HSE06 predicts that CaAu4In2 [I4/mmm, no. 139] (-1% biaxial strain in the (100) plane) has a calculated band gap of 0.00 eV. PBEsol gives LaNiIn [P-62m, no. 189] a volume of 21.5 Å³/atom. HSE06 predicts that HfFePd6 [P4/mmm, no. 123] has a density of states within about 0.2 eV of the Fermi level of 0.190 states/eV per atom, a spin polarisation near the Fermi level of 5.15 % and a largest spin moment on one atom of 3.912 μB. PBEsol gives K3SeO4F [P-43m, no. 215] an electron effective mass of 0.65 m_e. GW (G₀W₀@PBE) gives niningerite (magnesium monosulfide) a calculated band gap of 4.28 eV. r²SCAN+rVV10 predicts that ordered SnSi2.5Ge1.5C2 [R3m, no. 160] (at 1 GPa) has a lattice constant a of 3.185 Å, a lattice constant c of 77.63 Å, a density of 4.702 g/cm³, a mean distance to the nearest neighbour of 2.094 Å, a shortest distance from Si to its first shell of neighbours of 1.796 Å and a longest distance from Si to its first shell of neighbours of 2.478 Å. PET-OMat-S (machine-learned potential) gives CuPtNi2Al2 [Amm2] (+0.8% uniaxial strain along [001]) a volume of 12.8 Å³/atom. HSE06@PBE gives cubic caesium lead triiodide a calculated band gap of 1.78 eV.